First-principles data

* ScBiH2ClI3 (P3m1): HSE06+D3 theoretical smallest direct gap 1.660 eV
* C4H5N3O2 (P1), pressurized to 6 GPa: EV93 theoretical band gap 2.0 eV
* CaAu4Bi2 (R-3m): SOGGA energy of formation -0.2 eV per atom
* TiNbF6 (Fm-3m): SevenNet-0 (machine-learned potential) (remark: without LO-TO splitting) top optical phonon 573 cm⁻¹
* Ta2MnSe4 (C2/m), all spins aligned parallel: v2-sregTM net moment 0.7 μB per atom
* Sr2PtHg (R3m): r²SCAN density 6.516 g/cm³, mean distance to the nearest neighbour 3.011 Å, lattice constant a 4.711 Å, lattice constant c 22.71 Å, mean distance from the Hg site to its 3 nearest neighbours 2.720 Å
* Ni7Ge (P-6m2): r²SCAN net moment 0.5 μB per atom
* VPt2S6 (R-3), spins ferromagnetic: r²SCAN+rVV10 volume 18 Å³ per atom